DFT results

Crystal	Theory	Remark	Result
I4/mmm In(101) deposited on Pnnm Ti₂Se(010), coincidence cell 2	r2SCAN+rVV10	-	work of separation per unit area 1.96 J/m^2; minimum atom–atom distance between film and substrate 2.86 Å; contact potential difference 0.158 eV
Ni₂Si on an InGaP₂(001) substrate	r2SCAN with HSE06 band edges	this method failed a lab check: a barrier's change between two contacts on one III–V crystal; this method failed a lab check: a barrier's change between two nitrides or other such compounds on Si or Ge	ΦBn 0.948 eV; ΦBp 0.785 eV
Cmc2₁ WP₂(111)/F4̄3m BeS(110) Schottky contact	r2SCAN+rVV10 with HSE06 band edges	this method failed a lab check: a barrier's change between two metals on one substrate	ΦBn 1.52 eV; ΦBp 2.56 eV
P6̄m2 WC(101̄0) deposited on P3̄m1 La₂O₃(0001)	r2SCAN+rVV10	this method failed a lab check: work of separation	work of separation per unit area 1.38 J/m^2